crystal; symmetry; method; Mn-site μ_spin magnitude (incl. SOC) [Bohr magnetons]
thallium barium manganese bromide (Tl2BaMnBr6); P21/c; r2SCAN+U+rVV10; 4.56